{"formula": "a-InGaZnO4", "case": "O atom (bonded to 1 In and 2 Ga; 3.07 Å from the defect) at an O vacancy holding two H (charge 0; as two H on metals; the missing O was bonded to 2 Ga and 1 Zn; nearest metals Ga at 1.7 Å, Ga at 1.9 Å, Zn at 2.0 Å, Zn at 3.8 Å and In at 3.9 Å)", "xc": "LAK on r2SCAN geometries", "remark": "such values missed their lab check; a learned potential made the glass", "C_Q(¹⁷O) [MHz]": 5.41}
{"formula": "BuPO3H2 adsorbed on amorphous SiO2 with 4.1 Si-CH3 per nm²", "case": "molecularly adsorbed at 0.69 per nm²", "xc": "rev-vdW-DF2//r2SCAN+rVV10", "remark": "not checked against measurements; one small patch, and a learned potential made the glass", "energy of adsorption, negative when adsorption is favorable [eV]": -0.89}